Computed values

hexagonal Ti₂AlC (P6₃/mmc), MAX phase, [2-1-10] uniaxial tension, transverse stresses relaxed / PBEsol (remark: the same calculation in r2SCAN missed its lab check) / ideal tensile strength (first peak of the true stress) 31.9 GPa
hexagonal TiSi₂ (P6₂22), C40-type structure, tensile axis [2-1-10], uniaxial stress state / RPBE (remark: the same calculation in r2SCAN missed its lab check) / ideal tensile strength (first peak of the true stress) 22.5 GPa
a perfect crystal of fcc Cu, pulled normal to (551) at 0 K with the lateral lattice held and no shear, in its smallest cell, which allows no slip / r2SCAN (remark: not checked against measurements) / ideal tensile strength (the highest normal stress) 22.0 GPa
W5Si3 (I4/mcm), W5Si3-type structure, in tension along [001], other stresses relaxed / r2SCAN (remark: this method missed its lab check; in r2SCAN an instability sets in before the peak) / ideal tensile strength (first peak of the true stress) 32.2 GPa / ratio of the ideal strength to the Young's modulus 0.085